First-principles data

crystal & case & method & remark & (+5/0) charge transition level above the VBM of amorphous InGa3Zn2O8 [eV] & (+4/0) charge transition level above the VBM of amorphous InGa3Zn2O8 [eV] \\
\hline
N_O-H complex near the a-Al2O3/a-InGa3Zn2O8 interface & depth in a-InGa3Zn2O8 = 6.3 Å, relative to interface 1 & TASK & one site in one model; the passivant doesn't stay bonded at the defect; includes a wider rearrangement of the stack; an unsure charge correction; the same calculation in HSE06 missed its lab check & 1.66 & 1.62 \\